compound  symmetry  case  functional  E$_{vac}$ − E$_{CBM}$ [eV]  measured
SnGe  No. 186  (11-20)-oriented surface, 4.3 Å film, hydrogen-capped  r²SCAN  2.81  -
AlGaN$_2$  No. 156  (11-20)-oriented surface, 6.3 Å film  GGA-PBEsol  3.64  -
t-hafnium oxide  -  (100)-oriented surface, 8.9 Å film  r²SCAN  1.57  HfO2 (phase not stated): electron affinity 2.7 eV
Al$_3$As$_2$Sb  No. 44  (100)-oriented surface, 4.1 Å film  HSE  3.44  -
argutite (germanium dioxide)  -  (001)-oriented surface, 8.7 Å film  HSE06@PBE  6.42  -
InScY$_2$N$_4$  No. 99  (110)-oriented surface, 11.9 Å film  SCAN  2.28  -
Mo$_2$WS$_6$  -  neutral vacant S site (Va$_\text{S}$) in a sheet, 36-atom cell  GGA-PBE  4.60  -
double perovskite BYNO  -  (110)-oriented surface, 8.9 Å film  HSE06@PBE  2.67  -